Calculations on the reaction Ru(cymene)(chd·H)* + H2 → RuH(cymene)* + chd·H2 on a-HfO₂ (6.7 OH nm⁻²) bearing O-Ru(cymene)(chd·H)* from O-H* + Ru(cymene)(chd) → O-Ru(cymene)(chd·H)* (1.19 nm² supercell) with ωB97M-V//r2SCAN+rVV10 (remark: not checked against measurements; one patch of a glass that a learned potential made) yield an E(adsorbed products) − E(separated reactants) of 1.20 eV, a reaction energy between isolated reactants and isolated products of 1.57 eV and a by-product desorption energy of 0.37 eV.